Q: What does HSE03 give for Fe9Co2Pt (P4/mmm)?
A: The density of states within about 0.4 eV of the Fermi level is 0.332 states/eV per atom, the spin polarisation near the Fermi level is -38.90 % and the largest spin moment on one atom is 3.172 μB.

Task: estimate the PBEsol result for Tb2B2C3 (Cmmm).
Answer: volume 11.3 Å³/atom

Q: What does GAM give for the (010) surface of NaPSe3 (C2/m) (7.7 Å film) (remark: doubtful: it includes the strain energy of another functional's geometry)?
A: The surface energy is 0.17 J/m2.

Task: estimate the PBEsol result for BiSn2AgNi3 (No. 8).
Answer: density of states within about 0.2 eV of the Fermi level 0.532 states/eV per atom, shear modulus (Hill average) 36.93 GPa, Young's modulus (Hill average) 99.80 GPa, Poisson's ratio (Hill average) 0.351, longitudinal speed of sound in a polycrystal 4.034 km/s and transverse speed of sound in a polycrystal 1.931 km/s

Q: What does HSE06 give for CuPd2Pt(0 0 1) (No. 63) (5.7 Å film)?
A: The work function is 5.27 eV.

Task: estimate the r2SCAN result for CuPt2Ti(1 0 0) (No. 139) (3.9 Å film).
Answer: mean distance to the nearest neighbour 2.599 Å, distance between the film's outermost nuclei 2.237 Å and shortest distance between two atoms 2.578 Å

Q: What does PBEsol give for TaAgN2 (No. 122)?
A: The bulk modulus is 132 GPa.

Task: estimate the r2SCAN result for BiInSb (No. 194).
Answer: density 8.319 g/cm³, mean distance to the nearest neighbour 3.194 Å, mean distance from Bi to its 11 nearest neighbours 3.460 Å and mean distance from Sb to its 11 nearest neighbours 3.460 Å